DFT results

formula & symmetry & system & method & remark & surface energy [J/m²] \\
\hline
Ta₂Sr₅O₁₀(011) surface & P2₁, No. 4 & - & r2SCAN & perhaps lowered by a distortion & 0.99 \\
α-trizinc divanadate(110) surface & - & - & r²SCAN+rVV10 & - & 0.99 \\
Ti₂PbO₆(110) surface & C2/m, No. 12 & - & r2SCAN & - & 0.88 \\
Lu₄Ra₃O₉(011̄5) surface & R3̄, No. 148 & - & r2SCAN & - & 1.17 \\
Tl3ScSe3 & P21/m & (001) surface & r²SCAN+rVV10 & - & 0.20 \\
CdBeGe₂Sb₄(121) surface & I4̄, No. 82 & - & r2SCAN & - & 0.55 \\
columbite-type nickel(II) metavanadate(011) surface & - & - & r²SCAN+U & - & 0.83 \\
Hf2NbAl & P4/mmm & (102) surface & r2SCAN & - & 2.04 \\
L12 Tl₃Yb(211) surface & - & - & r2SCAN & - & 0.61 \\
Sb₃Te₂S₂(310) surface & C2/m, No. 12 & - & r²SCAN+rVV10 & - & 0.22 \\
CaNdAlO4 & Cmcm & (010) surface & r²SCAN+rVV10 & - & 1.35 \\
Cr₂AgTe₄(210) surface & Fd3̄m, No. 227 & - & r2SCAN & - & 0.56 \\
Sn₂Ba₃N₂(301̄) surface & P2₁/m, No. 11 & - & r2SCAN & - & 0.53 \\
Mn₅Ge₃(0001) surface & P6₃/mcm, No. 193 & - & r2SCAN & - & 1.11 \\
Tc₄PrSi₂(010) surface & Cmmm, No. 65 & - & r2SCAN & - & 1.58 \\
Ce3Sn5 & Cmcm & (110) surface & r2SCAN & - & 0.78 \\